First-principles data

| compound | symmetry | method | remark | highest phonon wavenumber at q = 0 (without LO–TO splitting) [1/cm] |
|---|---|---|---|---|
| AlAgZr | Imma | EAM (force field) | without LO-TO splitting | 374 |